Calculated properties

## bare W(110) surface, O atom (in CH3O; bonded to C, and to W of the surface) of reacted Si(nPr)(OMe)3 (split into C5H13O2Si (on W) and CH3O (on W)), adsorbed at an areal density of 0.67/nm²
r2SCAN+rVV10 results
remark: other products may be lower
O-C bond distance: 1.41 Å
O–W(surf) bond length: 1.91 Å
height relative to the topmost heavy atom of the surface before adsorption: 2.1 Å

## S_Si defect 2.3 Å beneath the Mo/Si-terminated tetragonal MoSi<sub>2</sub>(110) surface
RPBE on rescaled rev-vdW-DF2 geometries results
remark: the same calculation in rev-vdW-DF2 missed its lab check on pure metals
formation energy of substitutional S on the Si site relative to H<sub>2</sub>S(g) − H<sub>2</sub>(g) and Si(s): 1.49 eV
segregation energy E<sub>seg</sub> with respect to the same type of site at a depth of 4.5 Å (negative if this site is favoured): -0.22 eV

## a single Fe adatom on Ir(111)
transition-state theory on r2SCAN+rVV10 results
remark: this method missed its lab check on barriers
adatom hop rate per path along the easy diffusion direction at 25 °C: 1.7e+08 s⁻¹
adatom hop rate per path along the easy diffusion direction at 100 °C: 1.2e+09 s⁻¹
adatom hop rate per path along the easy diffusion direction at 250 °C: 1.1e+10 s⁻¹
adatom hop rate per path along the easy diffusion direction at 400 °C: 4e+10 s⁻¹

## orthorhombic antipolar ZrO<sub>2</sub> (space group No. 61, Pbca) containing scandium on 12.5% of its cation sites and charge-balancing oxygen vacancies on 3.12% of its O sites, Zr<sub>28</sub>Sc<sub>4</sub>O<sub>62</sub> SQS supercell, one configuration, matched to the polar phase's (001) plane at +2% biaxial strain, own lowest-energy orientation
DFT-LDA results
remark: not checked against measurements; the polar phase is strongly distorted
total energy difference with respect to the Pca2_1 ferroelectric film: -13.4 meV per formula unit

## hydroxyl-terminated hexagonal La<sub>2</sub>O<sub>3</sub>(0001) with a surface OH density of 10.0 nm⁻², reaction O-Zr(NMe2)3* + H2O → O-Zr(NMe2)2(OH)* + HNMe2 (co-reactant's ligand exchange; following O-H* + Zr(NMe2)4 → O-Zr(NMe2)3* + HNMe2; the grafted Zr is bonded to one O and two OH of the surface), periodic surface cell, 1.20 nm²
RPBE//r2SCAN+rVV10 results
remark: not checked against measurements
reactant adsorption energy (negative if bound): -0.34 eV
E(separated products) − E(separated reactants): -1.10 eV
ΔE<sub>rxn</sub> from the separated reactants to the adsorbed products, prior to desorption: -0.06 eV
desorption energy E<sub>des</sub> (gaseous product): -1.04 eV

## amorphous Zn2SiO4, reaction Si-O + H2 → Si-H + H-O of one molecule with one Si-O bond, at one 1.68 Å bond picked as typical, with the attacked Si bonded to 4 O, and the leaving O to 1 Si and 3 Zn at angles of 87°, 108° and 108° to the bond
r2SCAN+rVV10 results
remark: this method missed its lab check on reaction energies; a learned potential made the glass; other bonds change too; the search is unsure in glasses with a metal; reducing the cations instead may be far more favourable
E(product) − E(empty glass) − E(free molecule): 1.17 eV

## zincblende BN, Co atom occupying a B lattice site, charge 0, spin 1, about Cs symmetry, nucleus: B with 4 N at 1.55 to 1.58 Å, 2.59 Å from the atom with the most spin, mean of 2 alike
HSE results
e²qQ/h for ¹¹B: -0.20 MHz
site spin magnetisation (Voronoi-cell integration): 0.004 electrons
l = 0 projected spin population in the atom's PAW sphere: 0.001 electrons
integrated p spin density inside the atomic PAW sphere: 0.001 electrons

## bare Mo(110) surface, C atom (bonded to 3 C and O) of intact adsorbed tBuOH, adsorbed at an areal density of 0.89/nm²
RPBE ΔSCF on r2SCAN+rVV10 geometries results
remark: not checked against measurements
core-level C 1s binding-energy shift (relative to C bonded to O and 3 C in gaseous tBuOH, after adding the adsorbate-free surface's work function): -0.67 eV

## interstitial H near the Al<sub>2</sub>O<sub>3</sub>/As-terminated GaAs(001) interface, 8.8 Å into the GaAs from interface 1, the upper As-terminated (001) face of GaAs against Al2O3, bonded to 1 As + 1 Ga at charge +1, bonded to 1 Ga at charge -1
HSE results
remark: one site in one model; a metastable level; this method missed its lab check; includes rebonding
position of the vertical 0 → +1 level above the top of the valence band of GaAs: 0.85 eV
energy gained by relaxing the defect in charge state +1 from the geometry of charge state 0: 0.39 eV
mass-weighted atomic displacement on charge capture or emission, ΔQ (+1/0): 9.6 amu^½ Å

## SnS-type SnGeSeTe monolayer with Ge and Te on top and Sn and Se on the bottom, undisplaced configuration, lattice relaxed independently
GGA-PBEsol results
remark: not checked against measurements
E<sub>tot</sub> w.r.t. the polar form: 1.98 meV per 4-atom cell

## Pca2₁ HfO<sub>2</sub> with 12.5% Cr on cation sites, compensated by vacancies on 3.12% of O sites, fully relaxed, one Hf<sub>28</sub>Cr<sub>4</sub>O<sub>62</sub> SQS, uniform shift-across (SA) switching path through Pbcm, O passing through the cation planes
HSE06 on r2SCAN+rVV10 geometries results
remark: includes an atom's hop to another site
theoretical bandgap energy (at the transition state): 3.78 eV

## SiO<sub>2</sub>(101) (α-cristobalite, 4.9 Cl/nm²), etch step (*O)2SiCl2 + Cl2(g) → (*O)SiCl3 + *OCl (Cl2 breaking the Si-O back bond; once the site has reacted with 1 HCl), supercell cross-section 1.63 nm²
HSE06-D3(BJ)//r2SCAN+rVV10 results
theoretical thin-slab bandgap (before the etch step, surface states included): 7.38 eV
vacuum-aligned HOMO level of the starting slab: -8.96 eV
lowest unoccupied orbital energy of the initial slab on the absolute vacuum scale: -1.57 eV
theoretical post-reaction thin-slab bandgap (products adsorbed, surface states included): 5.34 eV

## Al(N(CH3)2)Cl adsorbed on Al-terminated Ni2Al3(10-11)
r2SCAN+rVV10//rev-vdW-DF2 results
remark: the same calculation in rev-vdW-DF2 missed its lab check
formation energy (reference states: Al(s), CH<sub>4</sub>(g), NH<sub>3</sub>(g), HCl(g), H<sub>2</sub>(g)): -1.24 eV

## extra O atom at an interstitial site near the amorphous Al<sub>2</sub>O<sub>3</sub>/amorphous SiO<sub>2</sub> interface, 5.5 Å deep in the amorphous Al<sub>2</sub>O<sub>3</sub> measured from interface #2, number of bonds: 1 to O for charge +2 e, 2 to Al for charge -2 e
HSE results
remark: one site in one model
total spin magnetization in charge state +2: 2 μB
shortest bond length of the O atom, to O, charge state +2: 1.193 Å
partial charge of the oxygen atom from intrinsic atomic orbitals, charge state +2: 0.11 e
largest atomic Hirshfeld spin population, on O, charge state +2: 0.91 μB

## sphalerite-type ZnS(110) with a 2:1 mix of molecular and dissociated (SH + H) H<sub>2</sub>S, totaling one molecule per surface Zn, band of the scissor of SH2 bonded to Zn (3 modes per cell) at the reacting site after the step S-H* + MoO2Cl2 → S-MoO2Cl* + HCl, supercell cross-section 1.2 nm²
r2SCAN+rVV10 results
remark: not checked against measurements; the product may have lower forms
absolute IR intensity A per cell (E-field perpendicular to the surface): 1.4 km/mol

## ferroelectric Pca2_1 ZrO<sub>2</sub>(111) film sandwiched between Ru(0001) electrodes under short-circuit conditions, 6 cation planes thick, hcp Ru strained to fit the film, abrupt single-domain model, polarization counted from cubic fluorite, with 1/2 H added for each outermost cation at its top interface, polarized away from the top interface
LDA on r2SCAN+rVV10 geometries results
remark: not checked against measurements; includes any change in the interface's reconstruction
energy of hydrogenating the interface from its stoichiometric state, referenced to H<sub>2</sub> at 0 K, uncorrected: -0.47 eV per H added